Simulation summary

Q: What does r2SCAN give for the a-Al$_{0.6}$Hf$_{0.4}$O$_{1.7}$/4H-SiC insulator-semiconductor interface (remark: a learned potential made the glass)?
A: The density of the dielectric is 5.740 g/cm^3 and the high-frequency dielectric constant of the insulator is 3.253.

Task: estimate the r2SCAN result for amorphous Ta0.6La0.4O2.1 on Si3Ge (remark: a learned potential made the glass; this method failed its lab check).
Answer: density of the dielectric 6.971 g/cm^3 and high-frequency dielectric constant of the insulator 3.985

Task: estimate the r2SCAN result for amorphous Sc0.8Ti0.2O1.6 on Si (remark: a learned potential made the glass; this method failed its lab check).
Answer: density of the dielectric 3.594 g/cm^3 and high-frequency dielectric constant of the insulator 4.290

Task: estimate the r2SCAN result for the a-TaO$_{2.14}$N$_{0.24}$/1L-MoS$_2$ insulator-semiconductor interface (remark: a learned potential made the glass; this method failed its lab check).
Answer: density of the dielectric 7.272 g/cm^3 and high-frequency dielectric constant of the insulator 4.329

Task: estimate the r2SCAN result for the a-AlLaO$_3$/Ge insulator-semiconductor interface (remark: a learned potential made the glass; this method failed its lab check).
Answer: density of the dielectric 4.780 g/cm^3 and high-frequency dielectric constant of the insulator 3.421

Task: estimate the r2SCAN result for amorphous Y0.7Ga0.3O0.91N0.39 on 4H-SiC (remark: a learned potential made the glass).
Answer: density of the dielectric 5.043 g/cm^3 and high-frequency dielectric constant of the insulator 4.396

Task: estimate the r2SCAN result for amorphous Al0.6Ta0.4O1.38N0.35 on GaN (remark: a learned potential made the glass).
Answer: density of the dielectric 5.490 g/cm^3 and high-frequency dielectric constant of the insulator 3.770

Task: estimate the r2SCAN result for the a-Ga$_{0.9}$Ta$_{0.1}$O$_{1.6}$/4H-SiC insulator-semiconductor interface (remark: a learned potential made the glass).
Answer: density of the dielectric 5.437 g/cm^3 and high-frequency dielectric constant of the insulator 3.499

Task: estimate the r2SCAN result for the a-Sc$_2$Sn$_2$O$_7$/4H-SiC insulator-semiconductor interface (remark: a learned potential made the glass).
Answer: density of the dielectric 4.872 g/cm^3 and high-frequency dielectric constant of the insulator 3.879

Q: What does r2SCAN give for the a-Si$_{0.8}$La$_{0.2}$O$_{1.9}$/4H-SiC insulator-semiconductor interface (remark: a learned potential made the glass)?
A: The density of the dielectric is 3.149 g/cm^3 and the high-frequency dielectric constant of the insulator is 2.517.

Q: What does r2SCAN give for the a-ZrO$_{1.22}$N$_{0.52}$/SiGe insulator-semiconductor interface (remark: a learned potential made the glass; this method failed its lab check)?
A: The density of the dielectric is 5.437 g/cm^3 and the high-frequency dielectric constant of the insulator is 5.655.

Q: What does r2SCAN give for the a-SnO$_2$/Ge insulator-semiconductor interface (remark: a learned potential made the glass; this method failed its lab check)?
A: The density of the dielectric is 6.070 g/cm^3 and the high-frequency dielectric constant of the insulator is 4.115.

Task: estimate the r2SCAN result for amorphous Sr0.6Sm0.4O1.2 on GaN (remark: a learned potential made the glass).
Answer: density of the dielectric 5.257 g/cm^3 and high-frequency dielectric constant of the insulator 3.505

Q: What does r2SCAN give for amorphous Zn0.9Hf0.1O0.67N0.29 on Si (remark: a learned potential made the glass; this method failed its lab check)?
A: The density of the dielectric is 5.742 g/cm^3 and the high-frequency dielectric constant of the insulator is 4.845.

Q: What does r2SCAN give for the a-GeO$_{1.71}$N$_{0.19}$/GaN insulator-semiconductor interface (remark: a learned potential made the glass)?
A: The density of the dielectric is 3.730 g/cm^3 and the high-frequency dielectric constant of the insulator is 2.779.

Task: estimate the r2SCAN result for the a-Ga$_{0.7}$Ti$_{0.3}$ON$_{0.43}$/1L-MoS$_2$ insulator-semiconductor interface (remark: a learned potential made the glass; this method failed its lab check).
Answer: density of the dielectric 4.451 g/cm^3 and high-frequency dielectric constant of the insulator 4.398